With MACE-MPA-0 (machine-learned potential), we obtain for TiV [P4/nmm] a lowest zone-center optical phonon frequency (negative if imaginary) of 99.40 cm⁻¹.
With rVV10, we obtain for MgMoF6 [C2/m] a lowest zone-center optical phonon frequency (negative if imaginary) of -73.45 cm⁻¹.
Calculations on YScAsTe [R3m] with GGA-PBEsol yield a lowest zone-center optical phonon frequency (negative if imaginary) of 117.5 cm⁻¹.
With GGA-PBEsol, we obtain for AlAsB2P2 [C2] a lowest zone-center optical phonon frequency (negative if imaginary) of 130.2 cm⁻¹.
With MACE-MPA-0 (machine-learned potential), we obtain for C4NbTaTi2 [P4mm] a lowest zone-center optical phonon frequency (negative if imaginary) of 132.0 cm⁻¹.
With MACE-MPA-0 (machine-learned potential), we obtain for Au5In4Ni [C2/m] a lowest zone-center optical phonon frequency (negative if imaginary) of 31.44 cm⁻¹.
Calculations on F6MnSr [R-3m] with PET-OMat-S (machine-learned potential) yield a lowest zone-center optical phonon frequency (negative if imaginary) of 61.20 cm⁻¹.
With GGA-PBEsol, we obtain for In2Ti3 [R-3m] a lowest zone-center optical phonon frequency (negative if imaginary) of 108.8 cm⁻¹.
With PET-OMat-S (machine-learned potential), we obtain for CN3Ti6 [P2_1/m] a lowest zone-center optical phonon frequency (negative if imaginary) of 144.6 cm⁻¹.
With GGA-PBEsol, we obtain for Co3CuNb2 [Ama2] a lowest zone-center optical phonon frequency (negative if imaginary) of 52.72 cm⁻¹.
Calculations on Cu3Pt4Sn [I4/mmm] with GGA-PBEsol yield a lowest zone-center optical phonon frequency (negative if imaginary) of 79.93 cm⁻¹.
Calculations on Fe5TaTi4 [P4/mmm] with EAM (force field) yield a lowest zone-center optical phonon frequency (negative if imaginary) of 67.63 cm⁻¹.
Calculations on Sc2ZrO [P63/mmc] with GGA-PBEsol yield a lowest zone-center optical phonon frequency (negative if imaginary) of 45.36 cm⁻¹.
Calculations on Ta3W2Mo3 [Immm] with PET-OMat-S (machine-learned potential) yield a lowest zone-center optical phonon frequency (negative if imaginary) of 87.30 cm⁻¹.
Calculations on Mn3MoTi2 [P4/mmm] with r²SCAN yield a lowest zone-center optical phonon frequency (negative if imaginary) of 115.3 cm⁻¹.
Calculations on CSY2 [P6_3/mmc] with SevenNet-0 (machine-learned potential) yield a lowest zone-center optical phonon frequency (negative if imaginary) of 67.67 cm⁻¹.
Calculations on BaGa5 [P6/mmm] with MACE-MPA-0 (machine-learned potential) yield a lowest zone-center optical phonon frequency (negative if imaginary) of 38.09 cm⁻¹.
With PET-OMat-S (machine-learned potential), we obtain for NbWSi2C4 [P3m1] a lowest zone-center optical phonon frequency (negative if imaginary) of 79.01 cm⁻¹.
Calculations on Al2Cu5Ga [I4/mmm] with PET-OMAD-S (machine-learned potential) yield a lowest zone-center optical phonon frequency (negative if imaginary) of -33.36 cm⁻¹.
Calculations on La3RhPt2Sn3 [P-62m] with PET-MAD-S 1.6 (machine-learned potential) yield a lowest zone-center optical phonon frequency (negative if imaginary) of 68.42 cm⁻¹.
With GGA-PBEsol, we obtain for Cu4Pd7Ti [P-3m1] a lowest zone-center optical phonon frequency (negative if imaginary) of 51.27 cm⁻¹.
With PET-MAD-S 1.6 (machine-learned potential), we obtain for C4NbTa2V [R3m] a lowest zone-center optical phonon frequency (negative if imaginary) of 80.62 cm⁻¹.
Calculations on Pd3Ti4V [P4/mmm] with PET-OMat-S (machine-learned potential) yield a lowest zone-center optical phonon frequency (negative if imaginary) of 63.08 cm⁻¹.
Calculations on Ni5O8 [C2/m] with PET-OMat-S (machine-learned potential) (remark: not the ground state) yield a lowest zone-center optical phonon frequency (negative if imaginary) of 181.2 cm⁻¹.
With PET-OMat-S (machine-learned potential), we obtain for NpSb2Y [P4/mmm] a lowest zone-center optical phonon frequency (negative if imaginary) of 53.94 cm⁻¹.
With MACE-MPA-0 (machine-learned potential), we obtain for NiSi2YZn [I-4m2] a lowest zone-center optical phonon frequency (negative if imaginary) of 87.18 cm⁻¹.
With PET-MAD-S 1.6 (machine-learned potential), we obtain for BaBiGePt2 [P2_1/m] a lowest zone-center optical phonon frequency (negative if imaginary) of 34.17 cm⁻¹.
Calculations on Cr2HfN5Zr2 [C2/m] with PET-OMat-S (machine-learned potential) yield a lowest zone-center optical phonon frequency (negative if imaginary) of 112.8 cm⁻¹.
Calculations on Fe4RhTi5 [P4/mmm] with r²SCAN (remark: doubtful) yield a lowest zone-center optical phonon frequency (negative if imaginary) of 64.67 cm⁻¹.
Calculations on Al4As4GaP [Cm] with PET-OMAD-S (machine-learned potential) yield a lowest zone-center optical phonon frequency (negative if imaginary) of 64.73 cm⁻¹.
Calculations on AuBaMgZn [R3m] with GGA-PBEsol yield a lowest zone-center optical phonon frequency (negative if imaginary) of 57.82 cm⁻¹.
With PET-MAD-S 1.6 (machine-learned potential), we obtain for BrF2NaSn [P2_1/m] a lowest zone-center optical phonon frequency (negative if imaginary) of 32.75 cm⁻¹.